Computed values

Calculations on Ba4Rh3Cu [Pmm2, orthorhombic] with DFT (r2SCAN) yield a magnon bandwidth of 508 meV.
Calculations on SrY12Co6 [Im-3] with DFT (r2SCAN) yield a magnon bandwidth of 353 meV.
Calculations on Hf3Fe2In [P4/mmm] with DFT (r2SCAN) yield a magnon bandwidth of 388 meV, a spin wave stiffness of 1630 meV Å² and an exchange stiffness of 9.5 pJ/m.
With DFT (r2SCAN), we obtain for Zr3Fe2 [P4/mmm, tetragonal] (remark: With all its spins parallel, the crystal lies 14 meV per spin above this order in r2SCAN, which is far less than in the model. So its spins don't follow the model, and none of these values can be relied on) a magnon bandwidth of 413 meV.
With DFT (r2SCAN), we obtain for Cu3(TeO3)2Cl2 [C2/m, monoclinic] a magnon bandwidth of 209 meV.
Calculations on La4Sn2As [I-42d, tetragonal] with DFT (r2SCAN) yield a magnon bandwidth of 183 meV.